First-principles data

M06-SX run on Cr3HfTi2N6 in P3m1, Va_Cr[0] center (site 1 of 3), 48-atom supercell finished: net magnetic moment of the simulation cell (spin only) = 27.57 Bohr magnetons, maximum atom-resolved spin moment = 2.872 Bohr magnetons
hybrid DFT (HSE06) run on LiLa2FeO6 in R-3, Lu_La center, 25% Lu substitution (remark: not the ground state) finished: lattice constant a = 5.435 angstrom, c = 12.93 angstrom, average bond length at the dopant site (9 nearest neighbors) = 2.523 angstrom, per-atom volume change ΔV/V_0 = -1.369 %
DFT (PBEsol) run on HfVSn2O8 in Immm finished: Hill-averaged shear modulus G_H = 92.55 GPa, Young's modulus (Voigt–Reuss–Hill average) = 241.8 GPa, ω_max(Γ) of the simulation cell = 786.8 cm-1, maximum atom-resolved spin moment = 0.831 Bohr magnetons, mixing energy relative to VSnO4 and HfSnO4 in the Cmmm structure = 21.88 meV per atom, Poisson's ratio from the Hill-averaged bulk and shear moduli = 0.307
SCAN+rVV10 run on C11b Cr2Al finished: electronic density of states near the Fermi level (within about 0.4 eV) = 0.700 states/eV per atom
HSE12s+SOC run on NbCu2 in P6/mmm, (11-20) slab, film thickness 4.2 Å (remark: doubtful: it includes the strain energy of another functional's geometry) finished: surface energy γ = 1.93 J m⁻²
DFT (r2SCAN) run on YFeAl4 in Pmma, (0 0 1) slab, film thickness 6.7 Å finished: average nearest-neighbor distance = 2.537 angstrom, film thickness (nucleus to nucleus) = 4.866 angstrom, smallest interatomic separation = 2.311 angstrom
MS-PBEl run on Hf2ZrTiN2 in Amm2, (0 1 0) slab, film thickness 11.2 Å finished: electronic density of states near the Fermi level (within about 0.2 eV) = 0.739 states/eV per atom
hybrid DFT (HSE06) run on CaMnCl4, Al_Mn center in a sheet, on 1 of 6 sublattice sites finished: EA = 2.85 eV
mBEEF run on Ti7CuAl6 in P2/m finished: electronic density of states near the Fermi level (within about 0.4 eV) = 0.841 states/eV per atom
BLYP run on CuGeO3, sheet finished: EA = 5.78 eV
rVV10 run on Sb4S2SeTe3 in Cm (remark: without LO-TO splitting) finished: ω_max(Γ) = 210 cm-1
DFT (r2SCAN) run on Ru2PtAl3 in P4/mmm, (1 0 1) slab, film thickness 11.4 Å finished: vacuum work function = 3.90 eV